First-principles data

L12 FeNi3 (ε = -3% along [110], all other strain components zero) was studied in r²SCAN+rVV10, where its density of states within about 0.2 eV of the Fermi energy equals 0.570 states/eV per atom, its mean magnitude of the group velocity on the Fermi surface equals 3.933 10⁵ m/s, its spin polarisation of the electronic states near the Fermi level equals -56.24 %, its largest single-site spin moment (m_max) equals 3.159 μ_B, its strain-induced change in total energy equals 13.38 meV atom⁻¹ and its applied uniaxial stress (σ > 0 for tension) equals -13.85 GPa. Experiment gives unstrained FeNi3 (Cu3Au type (L1_2), Pm-3m) an ordered moment of 2.97 μB (for Fe, 298 K, neutron diffraction and magnetization).
Cu5ZnSe (space group P4/mmm) (on the lattice of Ni5ZnSe) was studied in HSEsol, where its density of states within about 0.2 eV of the Fermi energy equals 0.189 states/eV per atom.
Within PBEsol, Pt3Ba (space group R-3m, #166) (ε = -4.5% along [11-20], all other strain components zero) is found to have a density of states within about 0.2 eV of the Fermi energy of 0.572 states/eV per atom, a mean magnitude of the group velocity on the Fermi surface of 5.187 10⁵ m/s, a strain-induced change in total energy of 41.90 meV atom⁻¹ and an applied uniaxial stress (σ > 0 for tension) of -12.50 GPa.
Within HISS, LaPdCuZn (space group R3m) is found to have a density of states within about 0.2 eV of the Fermi energy of 0.463 states/eV per atom, a mean magnitude of the group velocity on the Fermi surface of 6.193 10⁵ m/s, an arithmetic mean of the Voigt and Reuss shear moduli of 28.48 GPa, a VRH-averaged elastic modulus E of 75.79 GPa, a c11 of 128.3 GPa and a c12 of 60.25 GPa.